Computed values

## zincblende cadmium monosulfide, O_{S} defect, in the growth environment that most promotes this defect
r2SCAN with HSE06 band edges results
formation energy with the Fermi level at midgap: 0.50 eV

## CuAl0.25In0.75Se2 in I-42d, configurationally random alloy
r²SCAN results
cell volume per atom: 23.8 Å³/atom

## Nb2Se in C2/m, V_{Nb}^× defect, 4i site at (0.22, 0, 0.12), Nb-rich conditions
r²SCAN results
E_f: 0.80 eV

## strontium scandate (SrSc2O4) in Cmcm, (001)-oriented surface, O-terminated, with Sc beneath, from the bulk band edges
HSE06 results
conduction band minimum below the vacuum level: 2.28 eV